| crystal | system | method | upward displacement of the SiBr after 73.42 fs [Å] | upward displacement of the SiBr after 87.69 fs [Å] | upward displacement of the SiBr after 100.46 fs [Å] |
|---|---|---|---|---|---|
| Si(111) with an on-top H monolayer (one per top Si) in which Br replaces H at an areal density of 0.9 nm⁻² | recoil ejection of SiBr from the surface, SiBr with 3 Si-Si bonds to the surface given 18.78 eV of translational energy straight out along the normal, its Si starting 2.26 Å under the highest atom, single run in a 1.15 nm² cell at 0 K | r2SCAN molecular dynamics | 3.52 | 4.08 | 4.57 |